Computed values

Crystal	Symmetry	System	Method	Remark	Electron affinity [eV]	experiment
2H-zinc sulfide(11-20) surface	-	7.7 Å slab	PBE+D3	-	3.60	ZnS (cubic, F-43m): electron affinity 3.9 eV (298 K)
BaSrNF(11-20) surface	R3m	3.8 Å slab	HSE06@PBE	-	1.34	-
MgCdSe2	I-42d	(110) surface, 8.5 Å film	PBE+D3	-	3.94	-
WS2	-	sheet	r²SCAN	-	4.02	-
GaAlN2	Cm	(010) surface, 6.3 Å film	PBE+D3	-	3.50	-
InGaAsSb(11-20) surface	P3m1	4.3 Å slab	GGA-PBEsol	-	3.74	-
Sn2PtS3Se3	Cm	two-dimensional crystal, 2-layer-thick film	HSE06@PBE	doubtful	4.62	-
alpha-MoO3	Pnma	sheet, 2 layers	rev-vdW-DF2	-	6.99	MoO3 (Pnma): electron affinity 6.4 eV
GaAlS3(001) surface	C2/m	13.8 Å slab	DFT-LDA	-	5.26	-
CaBiS2F	P4/nmm	two-dimensional crystal, 1-layer-thick film	PBE+D3(BJ)	-	4.15	-
Al3GaP4	Cm	(010) surface, 9.6 Å film	PBE0@PBE	-	3.41	-
In3GaP4(11-20) surface	R3m	10.2 Å slab	PBE+D3	-	3.98	-